PaCF (R-3m, #166) by r2SCAN → formation energy from the elements -2.03 eV/atom
La2TeS2 (P-3m1, #164) by r2SCAN+rVV10 → formation energy from the elements -2.34 eV/atom
PtIrCl7F (C2), (001) surface by r2SCAN+rVV10 → valence band maximum below the vacuum level 7.55 eV
carbon–germanium complex in Ga33In3N36 by VASP (HSE06 on PBE+U geometries) → defect energy level relative to the valence band maximum 0.2242 eV, energy barrier for hole capture 0.0115 eV, luminescence energy E_lum 2.31 eV, electron radiative capture coefficient 4.90 10⁻¹³ cm³/s
InPtSi (R-3m, #166) by r2SCAN → formation energy from the elements -0.50 eV/atom
SnSe (dopant: Tl, doping density: 10^18.5/cm³, growth: 250 °C at anion share 1) by VASP (PBEsol with hybrid band edges) → log₁₀ of the hole density in cm⁻³ 18.50
CdBaO2 (Pnma, #62), (102)-oriented surface by r2SCAN+rVV10 → valence band maximum below the vacuum level 3.93 eV
Rh3Th7 (P6_3mc, #186) by r2SCAN → magnetic moment 0.00 μB per atom
Bi2ClF5 (Immm, #71) by r2SCAN → theoretical smallest direct gap 4.60 eV
ordered CeNBr0.5Cl0.5 (P4mm, #99) by a learned potential, on slabs that it relaxed and DFT didn't → average surface energy of the equilibrium crystal shape from slabs relaxed with a machine-learned potential rather than DFT 0.48 J m-2, surface area share of the dominant form in the equilibrium morphology (slabs relaxed by ML potential, not DFT) 66 %, Wulff shape flatness (MLIP-relaxed slabs, no DFT relaxation) 3.72, Wulff shape elongation (MLIP-relaxed slabs, no DFT relaxation) 1, equilibrium morphology sphericity (slabs optimised by ML potential, not by DFT) 0.68
In2RhLa (Cmcm, #63) by r2SCAN → formation energy from the elements -0.77 eV/atom
TiUO5 (Pbcm, #57) by HSE06 → theoretical band gap 2.41 eV